Simulation summary

At the HSE06 level, C4H6CdClN3O3S [P-1] shows a calculated bandgap in the monolayer limit of 5.65 eV.

According to r²SCAN, a neutral vacant gallium site (VGa) in intermetallic Co3GaAl2 [P4/mmm, tetragonal] (Ga-rich) has a formation energy without structural relaxation of 2.47 eV and a total magnetic moment change ΔM of 0.0 Bohr magnetons.

At the r²SCAN with HSE06 band edges level, a germanium-on-magnesium antisite defect (GeMg) in MgGeN2 [I-42d, tetragonal] shows a number of unpaired electrons (q = +2) of 0.00, a number of unpaired electrons (q = +1) of 1 and a number of unpaired electrons (q = 0) of 0.00.

According to r²SCAN, the (0001) face of manganese palladium silicide MnPdSi [P-62m, hexagonal] (Pd3Si2 termination above Mn3Si and, on the other side, Mn3Si termination above Pd3Si2) has an average surface energy of 1.74 J/m2 and a mean tensile surface stress τ (in-plane average) of 0.3 N/m.